DFT results

Task: estimate the MACE-MPA-0 (machine-learned potential) result for orthorhombic Ag2GeTe2Se (Cmc21, No. 36) (remark: without LO-TO splitting).
Answer: top zone-centre optical mode 202 1/cm

Task: estimate the r2SCAN meta-GGA result for cubic ZnN (F-43m, No. 216) (remark: without LO-TO splitting).
Answer: top zone-centre optical mode 423 1/cm

Task: estimate the DFT (PBEsol) result for rhombohedral Ba2AgCu (R3m, No. 160) ((11-20)-plane biaxial strain: -1%) (remark: without LO-TO splitting).
Answer: top zone-centre optical mode 156 1/cm

Q: What does r2SCAN meta-GGA give for trigonal LiOsF6 (P312, No. 149) (remark: without LO-TO splitting)?
A: The top zone-centre optical mode is 681 1/cm.

Task: estimate the PET-OMat-S (machine-learned potential) result for tetragonal Ag8In (I4/mmm, No. 139) (remark: without LO-TO splitting).
Answer: top zone-centre optical mode 135 1/cm

Task: estimate the PET-OMat-S (machine-learned potential) result for cubic triiron silicide (Fe3Si) (Fm-3m, No. 225) (ε_[001] = -1.6%, uniaxial) (remark: without LO-TO splitting).
Answer: top zone-centre optical mode 341 1/cm

Q: What does PET-OMat-S+D3(BJ) (machine-learned potential) give for KAsS2 (P-3m1) (remark: without LO-TO splitting)?
A: The top zone-centre optical mode is 286 1/cm.

Task: estimate the MACE-MPA-0 (machine-learned potential) result for trigonal HfNbSi2C4 (P3m1, No. 156) (remark: without LO-TO splitting).
Answer: top zone-centre optical mode 678 1/cm